crystal & symmetry & case & theory & remark & result \\
\hline
Sn$_5$SSe$_3$Te & R3m, No. 160 & +1.5% axial strain in the [0001] direction & r²SCAN & - & average transverse strain -0.326 % \\
ZnCuTiGe & Pmmm, No. 47 & - & PET-OMAD-S (machine-learned potential) & - & volume per atom 13.9 Å3/atom \\
SnIn$_3$ & I4/mmm, No. 139 & - & PBEsol & - & lowest optical-branch frequency at the BZ center (negative for an imaginary mode) 51.22 cm⁻¹ \\
HfLi$_2$Sr$_2$Se$_5$ & C2/m, No. 12 & - & r²SCAN & - & volume per atom 24.5 Å3/atom \\
LiCsTeCl$_6$ & P312, No. 149 & - & LAK & doubtful: it includes the strain energy of another functional's geometry & E$_{form}$ -1.44 eV atom⁻¹ \\
CdSiN$_2$ & I-42d, No. 122 & - & HSE06 & - & theoretical energy gap 3.04 eV \\
Ca2PdAu & Fm-3m & +1% biaxial strain in the (110) plane & HSE06 & - & electronic DOS in a window of about ±0.2 eV centered on the Fermi energy 0.337 states/eV per atom; average Fermi velocity 8.534 10⁵ m/s; total energy per atom referenced to zero strain 0.998 meV atom⁻¹; average of the two in-plane principal stresses (tension taken as positive) 0.735 GPa \\
AuPtZn$_2$Ba & I4mm, No. 107 & - & PBEsol & - & electronic DOS in a window of about ±0.2 eV centered on the Fermi energy 0.422 states/eV per atom; G$_H$ 18.85 GPa; Hill-averaged Young's modulus 52.32 GPa; stiffness matrix element C11 105.8 GPa; stiffness matrix element C12 46.46 GPa; stiffness matrix element C13 76.30 GPa \\